Pd3Pt4 (Immm, no. 71); r²SCAN; unit-cell edge length a 2.760 angstrom; b-axis length 3.939 angstrom; unit-cell edge length c 19.45 angstrom; volumetric mass density 17.27 g/cm^3; avg. NN distance r_NN 2.760 angstrom; min. internuclear distance 2.760 angstrom
Nb2FeO6 (001) (C2/m, no. 12), slab thickness = 6.0 Å; PET-OMat-S (machine-learned potential); γ_surf 0.74 J m-2
Cu2BaP2 (Cmme, no. 67), substitutional arsenic impurity at the phosphorus site (4-fold site), 1 out of 12; r²SCAN; energy of substitution -0.03 eV
AuPd2La (Pmma, no. 51); SOGGA (remark: doubtful: it includes the strain energy of another functional's geometry); E_f -0.68 eV per atom
LaBaTe2 (R3m, no. 160), neutral barium vacancy defect, supercell size: 28 atoms; HISS; density of electronic states g(E) within roughly 0.4 eV on either side of the Fermi level 0.432 states/eV per atom
Ga3AlFe6Re6 (Fmm2, no. 42); PBEsol+DMFT; maximum long-time d-shell magnetic moment in the paramagnetic phase 2.209 Bohr magnetons; largest equal-time local magnetic moment of any d shell 2.546 Bohr magnetons
MoNb3 (Fm-3m, no. 225); optB86b-vdW; density of electronic states g(E) within roughly 0.4 eV on either side of the Fermi level 1.118 states/eV per atom
CdHgZn2Te2Se2 (Pm); PET-MAD-S 1.6 (machine-learned potential); volume per atom 28.8 Å^3/atom
SnCaP2O8 (C2/m, no. 12), substitutional lead impurity at the tin site, 1 out of 4; HSE06; computed widest DOS gap near the Fermi level E_F 4.022 eV; computed energy gap between occupied and unoccupied states 4.022 eV
TaLaBa2O6 (R-3, no. 148), substitutional yttrium impurity at the barium site, Y doping level: 25%; PBEsol; computed widest DOS gap near the Fermi level E_F 3.450 eV; computed energy gap between occupied and unoccupied states 0.000 eV
InAg2Y5 (I4/mcm, no. 140); HSE06; density of electronic states g(E) within roughly 0.4 eV on either side of the Fermi level 0.933 states/eV per atom
CaPdIn (P31m), Pt substituting for Pd (next to 3 Ca and 6 In), 1 in 9; PBEsol; energy of substitution -0.32 eV